{"formula": "amorphous-phase InGaZnO4", "case": "In atom (bonded to 6 O; 3.91 Å from the defect) (the lower in coupling of 2 such) at an O vacancy holding one H (charge -1; as H on metal; the missing O was bonded to 2 In and 2 Zn; nearest metals In at 2.0 Å, Zn at 2.0 Å, In at 2.5 Å, Zn at 2.8 Å and Ga at 3.6 Å)", "xc": "HSE06 on r2SCAN geometries", "remark": "such values missed their lab check, which had only other elements; a learned potential made the glass; it may ionize in a larger cell; metals trap two of the electrons, and in HSE06 such forms are almost never as stable as charge +1; the sign means little, as η is near 1", "quadrupole coupling C_Q of ¹¹⁵In [MHz]": 113}